Simulation summary

transition-state theory on r2SCAN+rVV10 run on amorphous SiO2 surface bearing 4.1 OH groups per nm², ZrCl4 adsorbed, surface cell area 1.45 nm² (remark: not checked against measurements; one patch of a glass that a learned potential made; the slab has a lower form) finished: Arrhenius activation energy of molecular desorption (250 °C) = 1.20 eV, log10 of the prefactor of molecular desorption in s⁻¹ (250 °C) = 17.4, log10 of the rate constant of molecular desorption in s⁻¹ (150 °C) = 3.1, log10 of the rate constant of molecular desorption in s⁻¹ (250 °C) = 5.9, log10 of the rate constant of molecular desorption in s⁻¹ (350 °C) = 7.7, log10 of the rate constant of molecular desorption in s⁻¹ (450 °C) = 9.0
transition-state theory on rev-vdW-DF2//r2SCAN+rVV10 run on bare Ru(0001) surface, (1-ethyl-1,4-cyclohexadiene)(ethylbenzene)ruthenium adsorbed on a full inhibitor layer of butanal (bound by butanal → C4H7O* + ½ H2; 3.8 per nm²), surface cell area 1.57 nm² (remark: not checked against measurements; with estimated vibrations) finished: Arrhenius activation energy of molecular desorption (250 °C) = 0.67 eV, log10 of the rate constant of molecular desorption in s⁻¹ (150 °C) = 11.1, log10 of the rate constant of molecular desorption in s⁻¹ (250 °C) = 12.7
transition-state theory on rev-vdW-DF2//r2SCAN+rVV10 run on NH2/NH-terminated amorphous Si3N4 (4.3 NH2/nm², 4.3 NH/nm²), HfI4 adsorbed, surface cell area 1.16 nm² (remark: not checked against measurements; includes a surface proton's move; one patch of a glass that a learned potential made; the slab has a lower form) finished: Arrhenius activation energy of molecular desorption (250 °C) = 1.92 eV, log10 of the rate constant of molecular desorption in s⁻¹ (150 °C) = -4.4, log10 of the rate constant of molecular desorption in s⁻¹ (250 °C) = 0.0, log10 of the rate constant of molecular desorption in s⁻¹ (350 °C) = 2.9, log10 of the rate constant of molecular desorption in s⁻¹ (450 °C) = 5.0
transition-state theory on rev-vdW-DF2//r2SCAN+rVV10 run on bare W(110) surface, HfI4 adsorbed, surface cell area 1.13 nm² (remark: this method missed its lab check on desorption) finished: Arrhenius activation energy of molecular desorption (250 °C) = 4.81 eV, log10 of the rate constant of molecular desorption in s⁻¹ (150 °C) = -39.4, log10 of the rate constant of molecular desorption in s⁻¹ (250 °C) = -28.4, log10 of the rate constant of molecular desorption in s⁻¹ (350 °C) = -21.0, log10 of the rate constant of molecular desorption in s⁻¹ (450 °C) = -15.6
transition-state theory on optB88-vdW//r2SCAN+rVV10 run on amorphous Al2O3 surface bearing 7.2 OH groups per nm², pivalic acid adsorbed, surface cell area 1.11 nm² (remark: not checked against measurements; includes a surface proton's move; one patch of a glass that a learned potential made; the slab has a lower form) finished: Arrhenius activation energy of molecular desorption (250 °C) = 1.51 eV, log10 of the rate constant of molecular desorption in s⁻¹ (150 °C) = 0.5, log10 of the rate constant of molecular desorption in s⁻¹ (250 °C) = 4.0, log10 of the rate constant of molecular desorption in s⁻¹ (350 °C) = 6.3, log10 of the rate constant of molecular desorption in s⁻¹ (450 °C) = 8.0
transition-state theory on r2SCAN+rVV10 run on amorphous HfO2 surface bearing 6.7 OH groups per nm², imidazole adsorbed, surface cell area 1.19 nm² (remark: not checked against measurements; one patch of a glass that a learned potential made) finished: Arrhenius activation energy of molecular desorption (250 °C) = 1.39 eV, log10 of the prefactor of molecular desorption in s⁻¹ (250 °C) = 17.6, log10 of the rate constant of molecular desorption in s⁻¹ (150 °C) = 1.0, log10 of the rate constant of molecular desorption in s⁻¹ (250 °C) = 4.2, log10 of the rate constant of molecular desorption in s⁻¹ (350 °C) = 6.3, log10 of the rate constant of molecular desorption in s⁻¹ (450 °C) = 7.8
transition-state theory on r2SCAN+rVV10 run on bare Cu(111) surface, RuO4 adsorbed on a full inhibitor layer of (dimethylamino)dimethyl(octyl)silane (bound by SiMe2(nOct)(NMe2) → SiC12H28N* + ½ H2; 1.3 per nm²), less one molecule per cell,, surface cell area 1.48 nm² (remark: not checked against measurements; with estimated vibrations) finished: Arrhenius activation energy of molecular desorption (250 °C) = 3.91 eV, log10 of the prefactor of molecular desorption in s⁻¹ (250 °C) = 17.0, log10 of the rate constant of molecular desorption in s⁻¹ (150 °C) = -29.6, log10 of the rate constant of molecular desorption in s⁻¹ (250 °C) = -20.6, log10 of the rate constant of molecular desorption in s⁻¹ (350 °C) = -14.6
transition-state theory on rev-vdW-DF2//r2SCAN+rVV10 run on bare Mo(110) surface, MoCl5 adsorbed on a full inhibitor layer of trimethoxy(phenyl)silane (bound by SiPh(OMe)3 → SiC9H13O3* + ½ H2; 1.3 per nm²), less one molecule per cell,, surface cell area 1.54 nm² (remark: not checked against measurements; a better pose may have been missed; the adsorbed precursor is ionized, so this holds only at about one per cell; with estimated vibrations) finished: Arrhenius activation energy of molecular desorption (400 °C) = 0.85 eV, log10 of the rate constant of molecular desorption in s⁻¹ (250 °C) = 8.6, log10 of the rate constant of molecular desorption in s⁻¹ (400 °C) = 10.5, log10 of the rate constant of molecular desorption in s⁻¹ (550 °C) = 11.6